Crystal  Case  Functional  Remark  Maximum stable charge state [e]  Lowest charge state that is stable [e]
InN  point defect Sr_In  DFT-HSE06  this method missed its lab check  0.00  -1